| Compound | Space group | System | Theory | Remark | Result | expt. |
|---|---|---|---|---|---|---|
| Al1 Cu1 Ni1 | P3m1 | - | SevenNet-0 (machine-learned potential) | - | formation energy -0.22 eV per atom | - |
| Ga5P2As3 | R3m | - | MACE-MPA-0+D3(BJ) (machine-learned potential) | - | formation energy -0.35 eV per atom | - |
| Ga3 Lu1 | Pm-3m | - | r2SCAN | - | lowest optical phonon at the zone centre (negative if imaginary) 95.59 cm⁻¹ | - |
| HfVO4 | I-4m2 | no spin | LAK | doubtful | density of states within about 0.4 eV of the Fermi level 0.599 states/eV per atom | - |
| Cu1 W1 | P4/mmm | -3% biaxial strain in the (001) plane | r2SCAN | - | density of states within about 0.2 eV of the Fermi level 0.615 states/eV per atom; mean Fermi velocity 5.877 10⁵ m/s | - |
| O6 Pb1 Ru1 Sr2 | P4/mmm | - | PBEsol | - | volume 13.8 Å³ per atom | - |
| spinel Sn3N4 | - | - | HSE06@PBE | - | calculated smallest direct gap 1.210 eV | band gap 1.55 eV (γ, spinel) |
| TiCoCuNi | P4mm | - | r2SCAN+rVV10 | doubtful | density of states within about 0.2 eV of the Fermi level 0.491 states/eV per atom; mean Fermi velocity 2.572 10⁵ m/s; spin polarisation near the Fermi level 10.60 % | - |
| Co4 Fe1 Pt3 | I4/mmm | +2% biaxial strain in the (001) plane | PBEsol | doubtful | spin polarisation near the Fermi level -69.22 %; energy relative to the unstrained cell 9.120 meV/atom | - |
| Mo1 Rh1 | R-3m | +2% biaxial strain in the (0001) plane | PBE | without LO-TO splitting | highest zone-center phonon 170 cm⁻¹ | - |
| Ge2 Pb1 Si1 | F-43m | - | PBE | - | longitudinal speed of sound in a polycrystal 3.814 km/s; transverse speed of sound in a polycrystal 2.209 km/s; elastic Debye temperature 242.3 K | - |
| double perovskite Cs2AgInBr6 | - | - | PET-OMat-S (machine-learned potential) | - | volume 35.2 Å³ per atom | - |